DFT results

Ca2TiPt3Si4 (P-4m2, no. 115), neutral silicon vacancy defect (site 1 of 3), pure-element reservoirs, 40-atom supercell by LDA (remark: doubtful: it includes the strain energy of another functional's geometry) => formation enthalpy 1.81 eV
Y3PS2(10-10) surface (P-3m1, no. 164), slab thickness = 13.5 Å by r²SCAN => work function 3.37 eV
Ba2Ga3Sn (Pmm2, no. 25), tin-site antimony, on 1 of 4 sublattice sites by r²SCAN => near-Fermi-level density of states (DOS, window half-width ≈ 0.4 eV) 0.421 states/eV per atom
Hf3Fe2Ni (P4/mmm, no. 123), neutral nickel vacancy defect, calculated in a cell of 24 atoms by HSE06 => near-Fermi-level density of states (DOS, window half-width ≈ 0.4 eV) 0.434 states/eV per atom